Calculated properties

compound, system, method, remark, nearest-neighbor distance from the molecule's H to surface Ta [Å], precursor Ta height above the top non-hydrogen atom of the undisturbed layer [Å], q_Bader of the adsorbed molecule [e]
"bare cubic TaN(100), distorted", "pentakis(dimethylamido)tantalum adsorbed on a full inhibitor layer of bis(dimethylamino)dimethylsilane (bound by SiMe2(NMe2)2 → SiC4H12N* + C2H6N*; 1.3 per nm²), 1.54 nm² cell", r2SCAN+rVV10, its electronic state is in doubt; the ideal slab's distortion is peculiar to this cell, 3.32, 3.0, -0.04